[DFT-PBE] Sc2Nb2AuAg (Cm), (010) surface, 7.6 Å film: density of states within about 0.2 eV of the Fermi level = 0.944 states/eV per atom
[DFT-PBEsol] fluorite-type NiSi2, (110) facet, 9.6 Å thick layer: density of states within about 0.2 eV of the Fermi level = 0.339 states/eV per atom
[DFT-PBE] rhombohedral CsLaS2 (cesium lanthanum sulfide) (R-3m, rhombohedral): lattice constant a = 4.350 Å, lattice constant c = 24.21 Å; vs expt.: a = 4.306, c = 24.08 Å (α-NaFeO2 type, X-ray diffraction)
[rVV10] rhombohedral MgSiTe3 (R3m, rhombohedral), Ge atom occupying a Si lattice site, 1 out of 7: substitution energy = -0.34 eV
[DFT-HSE06] tetragonal CdZnTe2 (cadmium zinc telluride) (I-42d, tetragonal): theoretical smallest direct gap = 1.877 eV
[PET-OMat-S (machine-learned potential)] MoFe (Cmme), (010) surface, 8.3 Å film: surface energy = 2.47 J/m²
[MACE-MPA-0 (machine-learned potential)] alpha-SnO, 2D form, 1 layer thick (remark: doubtful: it includes the strain energy of another functional's geometry): formation energy = -1.34 eV per atom
[DFT-PBEsol] tetragonal Cr2Nb2CN (P4mm, tetragonal): lattice constant a = 3.035 Å, lattice constant c = 7.222 Å